When F-substituted α-quartz SiO2(0001) (1.4 O nm⁻² removed from the clean siloxane surface, 2 F added per O removed) (1.44 nm² cell) is calculated with r2SCAN+rVV10, the HOMO level of the slab's upper half relative to vacuum is -9.08 eV and the lowest unoccupied eigenvalue of the upper half of the slab, aligned to the vacuum level is -1.71 eV.

We ran r2SCAN+rVV10 on initially clean monoclinic HfO2(-111) with 10.7 HBr per nm² adsorbed (1.31 nm² cell) (remark: a rebuilt layer, which a real surface needn't reach) and found that its HOMO level of the slab's upper half relative to vacuum is -7.41 eV and its lowest unoccupied eigenvalue of the upper half of the slab, aligned to the vacuum level is -3.81 eV.

We ran HSE06//r2SCAN+rVV10 on F adsorbed on clean AlN(10-10), coverage 6.5 nm⁻² (0.93 nm² cell) (remark: a rebuilt layer, which a real surface needn't reach) and found that its HOMO level of the slab's upper half relative to vacuum is -6.80 eV and its lowest unoccupied eigenvalue of the upper half of the slab, aligned to the vacuum level is -3.17 eV.

When Si0.5Ge0.5(100)-(2×1) with one Cl per dimer atom, after substituting F for 0.8 Cl per nm² (1.23 nm² cell) is calculated with HSE06//r2SCAN+rVV10 (remark: one random arrangement of the alloy; r2SCAN+rVV10 missed its lab check on level shifts), the HOMO level of the slab's upper half relative to vacuum is -6.66 eV and the lowest unoccupied eigenvalue of the upper half of the slab, aligned to the vacuum level is -4.97 eV.